{"compound": "an extra Sn atom in amorphous Ti35Al15N50", "system": "relaxed from the largest voids, mean over sites", "method": "DFT (r2SCAN)", "remark": "a learned potential made the glass", "Sn Bader charge in the transition state for the lowest-barrier migration hop [e]": 0.16, "Bader volume of Sn at the saddle point of the lowest-barrier hop [Å³]": 23.4, "magnetic moment of Sn at the easiest hop's saddle [Bohr magnetons]": 0, "nearest-neighbour distance of Sn at the saddle point of the lowest-barrier hop [Å]": 2.25}
{"compound": "AuAl2", "space_group": "Fm-3m, no. 225", "system": "Al-site Sn", "method": "DFT (r2SCAN)", "q_Bader(Sn) [e]": 0.41, "Sn magnetic moment [Bohr magnetons]": 0, "V_rel [Å³]": 8.2, "d_min(Sn-Au) [Å]": 2.70, "d_min(Sn-Al) [Å]": 3.06}